DFT results

interstitial H near the Si4O5N2/Si(001) interface, 0.4 Å into Si, measured from interface 2, 1 Si bonds (q = +1), 1 Si bonds (q = -1) / HSE06 hybrid DFT (remark: one site in one model) / total spin magnetization in charge state +1: 0.00 μB / d(H–Si), shortest bond of the H atom, q = +1: 1.478 angstrom / Q(H) from IAO analysis, charge state +1: -0.10 e
m-ZrO2, C incorporated on the O sublattice paired with Nb incorporated on the Zr sublattice (C_O–Nb_Zr), net charge -1, oxygen site of coordination number 4, defect symmetry C1 / HSE06 at r2SCAN's lattice / length of the defect's C-Nb bond: 1.917 angstrom
anatase TiO2 [I41/amd], Ag on Ti's site / DD-RSH-CAM / FWHM at 300 K of the luminescence from electron capture by a centre of charge -1: 0.70 eV
Ru [P63/mmc, #194], brittle cleavage along a (0001) sheet of Ti solutes occupying Ru lattice sites, titanium sheet concentration 3.95/nm², equivalent to 1 in every 4 primitive planar cells, neutral supercell, split at an interlayer distance of 2.13 Å / r2SCAN+rVV10 on r2SCAN geometries (remark: not checked against measurements) / relaxed cleavage energy (sum over both faces): 6.37 J/m^2
GaP, Zn incorporated on the Ga sublattice paired with H at an interstitial site (Zn_Ga–H_i), 0 charge state, C_3v configuration / RPBE at r2SCAN's lattice / H-P bond distance at the defect in the 64-site cell with one k-point: 1.415 angstrom
3C-SiC [F-43m], Al on C's site, charge +1, 2 unpaired electrons, no free-carrier scattering, 1e20 defects/cm³, 300 K, relaxation-time approximation / HSE06 (partly with r2SCAN force constants) + T-matrix and Boltzmann transport (remark: the same calculation in r2SCAN missed its lab check on dopants that give free carriers; the defect's scattering is probably a little low; leaves out scattering by the defect's spin or reorientation; may not be converged in the phonon mesh; rough, as its electronic state depends on the k-points) / phonon frequency at 50% cumulative lattice thermal conductivity: 1.9 THz / phonon mean free path (MFP) at which cumulative κ reaches 50% of the total: 3400 nm
one Kr atom on unsupported monolayer graphene containing a six-atom ring vacancy with substitutional O at its 6 edge sites / RPBE-D3(0) on r2SCAN+rVV10 geometries (remark: r2SCAN+rVV10 missed its lab check on the few such cases measured) / E_ad at the equilibrium physisorption distance (negative means bound): -0.118 eV
non-crystalline In–Ga–Zn oxide with [In]:[Ga]:[Zn] = 10:1:1, In atom (neighbours O at 2.13, 2.15, 2.16 and 2.17 Å; H at 1.82 Å; nearest metal In at 3.17 Å; 1.82 Å from the defect) at an O vacancy holding one H (charge -1; as H on metal; the missing O was bonded to 3 In; nearest metals In at 2.1 Å, In at 2.2 Å, In at 2.3 Å, In at 2.6 Å and In at 3.6 Å) / r2SCAN meta-GGA (remark: such values missed their lab check, which had only other elements; a learned potential made the glass; it may ionize in a larger cell; metals trap two of the electrons, and in HSE06 such forms are almost never as stable as charge +1) / ¹¹⁵In NMR quadrupolar coupling parameter C_Q: 303 MHz / quadrupolar asymmetry: 0.12
gaseous V(OMe), name: methoxovanadium / binary-encounter-Bethe (BEB) theory on Hartree-Fock orbitals with an ωB97M-V threshold (remark: not checked against measurements; Hartree-Fock's electronic state may differ from DFT's) / Maxwellian-averaged ionization rate coefficient at an electron temperature of 2 eV: 1.1e-15 m³/s / Maxwellian-averaged ionization rate coefficient at an electron temperature of 3 eV: 4.8e-15 m³/s / Maxwellian-averaged ionization rate coefficient at an electron temperature of 5 eV: 1.9e-14 m³/s / Maxwellian-averaged ionization rate coefficient at an electron temperature of 10 eV: 7.3e-14 m³/s
the gas-phase reaction MoF5(NEtMe) → MoF5 + NEtMe / a collision-limit estimate on CCSD(T)//PBE0-D3(BJ) (remark: not checked against measurements) / log10 of an upper bound on the high-pressure rate constant in s⁻¹ at 200 °C: -4.6 / log10 of an upper bound on the high-pressure rate constant in s⁻¹ at 300 °C: -0.3 / log10 of an upper bound on the high-pressure rate constant in s⁻¹ at 400 °C: 2.7
sinoite (Si2ON2), Au incorporated on the Si sublattice (Au_Si), best-case growth conditions for incorporation, μ_Au = 0 eV and μ_Si = -1.69 eV with the elemental standard states as zero / r2SCAN with HSE06 band edges (remark: not converged with the cell's size; not checked against measurements) / formation energy at the VBM for charge state +2: 8.46 eV / formation energy at the VBM for charge state +1: 8.46 eV / formation energy at the VBM for charge state 0: 9.17 eV / formation energy at the VBM for charge state -1: 11.21 eV / formation energy at the VBM for charge state -2: 14.58 eV / ΔH_f (E_F = E_VBM + E_g/2): 7.90 eV
amorphous-phase InGaZnO4, O atom (bonded to 1 In, 1 Ga and 1 Zn; 3.49 Å from the defect) at interstitial H (charge -1; as H on metal; nearest metals Zn at 1.7 Å, Zn at 1.7 Å, Zn at 2.6 Å, Zn at 2.8 Å and Zn at 3.3 Å) / r2SCAN meta-GGA (remark: not checked against measurements; a learned potential made the glass; usually not the lowest form at this charge; includes a lasting rearrangement of the glass; without the cell's charged background, about 0.2 eV higher per unit of positive charge; with the core hole its sign may differ) / initial-state contribution to the O 1s binding energy shift from the average over O atoms in the defect-free film: -0.57 eV / O 1s binding energy shift in the initial-state approximation, relative to the same atom without the defect: 0.10 eV
displacement of 2 H2O from aqueous [In(H2O)6]³⁺ by one C4H4O6²⁻ ion to form [In(C4H4O6)(H2O)4]⁺, ligand, in any protonation state: L-tartrate / PBE0-D3(BJ)/SMD//B3LYP-D4 with no outer waters (remark: the same calculation in ωB97M-V/SMD missed its lab check; the method's mean absolute error on like measurements is 8.8 log units) / log10 of the complex formation constant at 25 °C: 15.6
gaseous InI2, name: indium diiodide / ωB97M-V//ωB97X-D3(BJ) / iodine 5p content of the orbital containing the added electron in the relaxed negative ion: 49 % / indium 5s content of the orbital containing the added electron in the relaxed negative ion: 34 % / indium 5p content of the orbital containing the added electron in the relaxed negative ion: 14 % / RMS radius of the excess-electron orbital in the relaxed anion: 2.6 angstrom
F-43m InP host with silicon incorporated at 3.7% of the phosphorus lattice positions (7.3×10²⁰ cm⁻³), ordered neutral dopants, lattice constants fixed at pristine r2SCAN+rVV10 values / r2SCAN meta-GGA (remark: the same calculation in HSE06 missed its lab check) / relative SOC shift of the hole optical mass in the pristine crystal under equivalent rigid-band hole doping: 7 %
Cu(100) (clean surface), ordered monolayer of the thiol C11H24S (R-SH → RS* + ½ H2, R = undecyl), 5.26 molecules per square nanometre, with 2 in the computational cell / r2SCAN+rVV10 on rev-vdW-DF2 geometries (remark: not checked against measurements; without the metal adatoms that real thiolates bind) / SAM formation energy per molecule vs the unfunctionalized surface and gas-phase precursor (negative if exothermic): -2.55 eV